DFT results

reaction Ti(CH3)(Cp)* → Ti(CH3)* + (Cp)* on Si-terminated C54-TiSi2(111) by harmonic transition-state theory on r2SCAN+rVV10//rev-vdW-DF2 (remark: the same calculation in rev-vdW-DF2 missed its lab check on barriers) -> log10 of the rate constant of the forward reaction in s⁻¹ at 200 °C -1.5, log10 of the rate constant of the forward reaction in s⁻¹ at 300 °C 1.3, log10 of the rate constant of the forward reaction in s⁻¹ at 400 °C 3.3
elementary step CHCO* + * → CH* + CO* on Mo(110) by harmonic transition-state theory on RPBE//rev-vdW-DF2 -> log10 of the rate constant of the forward reaction in s⁻¹ at 200 °C 5.8, log10 of the rate constant of the forward reaction in s⁻¹ at 300 °C 7.1, log10 of the rate constant of the forward reaction in s⁻¹ at 400 °C 8.1, log10 of the reverse rate constant in s⁻¹ at 300 °C, per site at unit coverages 3.2
the reaction Ru(PF3)5* → Ru(PF3)4* + PF3* on Ru(0001) precovered with 7.5 O per nm², 1.59 nm² cell by harmonic transition-state theory on r2SCAN+rVV10//rev-vdW-DF2 (remark: the same calculation in rev-vdW-DF2 missed its lab check on clean surfaces' barriers) -> log10 of the rate constant of the forward reaction in s⁻¹ at 200 °C 2.8, log10 of the rate constant of the forward reaction in s⁻¹ at 300 °C 4.5, log10 of the rate constant of the forward reaction in s⁻¹ at 400 °C 5.7, common logarithm of the reaction probability per surface collision from the gas phase at 300 °C, layer blocking not included -5.5
direct dissociation of CO* to adsorbed C and adsorbed O over W(110) by harmonic transition-state theory on rev-vdW-DF2 (remark: this method missed its lab check on barriers) -> log10 of the rate constant of the forward reaction in s⁻¹ at 200 °C 6.1, log10 of the rate constant of the forward reaction in s⁻¹ at 300 °C 7.2, log10 of the rate constant of the forward reaction in s⁻¹ at 400 °C 8.0, log10 of the reverse rate constant in s⁻¹ at 300 °C, per site at unit coverages -8.4, log10 of the probability of reaction per surface impingement from the gas at 300 °C 0.0